First-principles data

According to transition-state theory on optB88-vdW//r2SCAN+rVV10, HfCl4 adsorbed on a full inhibitor layer of butanoic acid (bound by nPrCOOH + NH2* → C4H7O2* + NH3; 4.3 per nm²) on a-Si3N4 with an areal density of 4.3 per nm² for NH2 and 4.3 per nm² for NH (1.16 nm² supercell) (remark: not checked against measurements; one patch of a glass that a learned potential made; the slab has a lower form; with estimated vibrations) has a Arrhenius activation energy of molecular desorption (250 °C) of 1.16 eV, a log10 of the rate constant of molecular desorption in s⁻¹ (150 °C) of 5.0, a log10 of the rate constant of molecular desorption in s⁻¹ (250 °C) of 7.6 and a log10 of the rate constant of molecular desorption in s⁻¹ (350 °C) of 9.4.
At the transition-state theory on r2SCAN+rVV10 level, HfCl4 adsorbed on a full inhibitor layer of 1,3-diisopropylimidazol-2-ylidene (bound by IiPr + H* → C9H17N2*; 0.7 per nm²) on amorphous SiO2 surface with an OH density of 4.1 nm⁻² (1.45 nm² supercell) (remark: not checked against measurements; one patch of a glass that a learned potential made; the slab has a lower form; with estimated vibrations) shows a Arrhenius activation energy of molecular desorption (250 °C) of 2.53 eV, a log10 of the prefactor of molecular desorption in s⁻¹ (250 °C) of 18.0, a log10 of the rate constant of molecular desorption in s⁻¹ (150 °C) of -12.2, a log10 of the rate constant of molecular desorption in s⁻¹ (250 °C) of -6.4 and a log10 of the rate constant of molecular desorption in s⁻¹ (350 °C) of -2.5.
According to transition-state theory on optB88-vdW//r2SCAN+rVV10, Mo(CO)6 adsorbed on a full inhibitor layer of ethanol (bound by EtOH + OH* → C2H5O* + H2O; 5.4 per nm²) on amorphous Al2O3 surface with an OH density of 7.2 nm⁻² (1.11 nm² supercell) (remark: not checked against measurements; one patch of a glass that a learned potential made; the slab has a lower form; with estimated vibrations) has a Arrhenius activation energy of molecular desorption (250 °C) of 0.65 eV, a log10 of the rate constant of molecular desorption in s⁻¹ (150 °C) of 8.6, a log10 of the rate constant of molecular desorption in s⁻¹ (250 °C) of 10.1 and a log10 of the rate constant of molecular desorption in s⁻¹ (350 °C) of 11.1.
At the transition-state theory on rev-vdW-DF2//r2SCAN+rVV10 level, RuO4 adsorbed on a full inhibitor layer of butanal (bound by butanal → C4H7O* + ½ H2; 3.8 per nm²), less one molecule per cell, on bare Ru(0001) (1.57 nm² cell) (remark: not checked against measurements; its electronic state is in doubt; with estimated vibrations) shows a Arrhenius activation energy of molecular desorption (250 °C) of 3.70 eV, a log10 of the rate constant of molecular desorption in s⁻¹ (150 °C) of -26.4, a log10 of the rate constant of molecular desorption in s⁻¹ (250 °C) of -17.9 and a log10 of the rate constant of molecular desorption in s⁻¹ (350 °C) of -12.2.
At the transition-state theory on rev-vdW-DF2//r2SCAN+rVV10 level, Mo(CO)6 adsorbed on a full inhibitor layer of butyl(dimethylamino)dimethylsilane (bound by SiMe2(nBu)(NMe2) → SiC8H20N* + ½ H2; 2.0 per nm²) on bare W(110) surface (1.48 nm² supercell) (remark: not checked against measurements; it binds more strongly between the inhibitors; with estimated vibrations) shows a Arrhenius activation energy of molecular desorption (250 °C) of 0.37 eV, a log10 of the rate constant of molecular desorption in s⁻¹ (150 °C) of 12.0 and a log10 of the rate constant of molecular desorption in s⁻¹ (250 °C) of 12.9.
According to transition-state theory on optB88-vdW//r2SCAN+rVV10, tetraisopropoxohafnium adsorbed on a full inhibitor layer of acetylacetone (enol) (bound by Hacac → C5H7O2* + ½ H2; 2.7 per nm²), less one molecule per cell, on bare Cu(111) surface (1.48 nm² supercell) (remark: not checked against measurements; with estimated vibrations) has a Arrhenius activation energy of molecular desorption (250 °C) of 1.20 eV, a log10 of the rate constant of molecular desorption in s⁻¹ (150 °C) of 6.7, a log10 of the rate constant of molecular desorption in s⁻¹ (250 °C) of 9.5 and a log10 of the rate constant of molecular desorption in s⁻¹ (350 °C) of 11.3.
According to transition-state theory on r2SCAN+rVV10, FC6H4NH2 adsorbed on amorphous HfO2 surface with an OH density of 6.7 nm⁻² (1.19 nm² supercell) (remark: not checked against measurements; one patch of a glass that a learned potential made) has a Arrhenius activation energy of molecular desorption (250 °C) of 1.29 eV, a log10 of the prefactor of molecular desorption in s⁻¹ (250 °C) of 18.4, a log10 of the rate constant of molecular desorption in s⁻¹ (150 °C) of 3.0, a log10 of the rate constant of molecular desorption in s⁻¹ (250 °C) of 6.0, a log10 of the rate constant of molecular desorption in s⁻¹ (350 °C) of 7.9 and a log10 of the rate constant of molecular desorption in s⁻¹ (450 °C) of 9.4.
According to transition-state theory on optB88-vdW//r2SCAN+rVV10, MoO2Cl2 adsorbed on a full inhibitor layer of hexanethiol (bound by HexSH → C6H13S* + ½ H2; 5.6 per nm²), less one molecule per cell, on clean TiN(100) surface (1.78 nm² supercell) (remark: not checked against measurements; with estimated vibrations) has a Arrhenius activation energy of molecular desorption (400 °C) of 2.90 eV, a log10 of the rate constant of molecular desorption in s⁻¹ (250 °C) of -8.8, a log10 of the rate constant of molecular desorption in s⁻¹ (400 °C) of -2.6 and a log10 of the rate constant of molecular desorption in s⁻¹ (550 °C) of 1.4.